First-principles data

DFT-PBEsol predicts that an adsorbed rhodium cluster of 5 atoms on single-layer MoS2 (minimum-energy configuration found, non-reacted with the surface) (remark: the same calculation in r2SCAN+rVV10 missed its lab check; rests on an intact structure that is metastable against reacting with the surface) has a ΔE of fission into supported clusters of size 3 and 2 of 1.21 eV.
rev-vdW-DF2 gives Ir_5 adsorbed on F-covered α-cristobalite SiO2(101) (4.9 F/nm²) (minimum-energy configuration found, non-reacted with the surface) (remark: the same calculation in r2SCAN+rVV10 missed its lab check; rests on an intact structure that is metastable against reacting with the surface) a ΔE of fission into supported clusters of size 3 and 2 of 5.12 eV.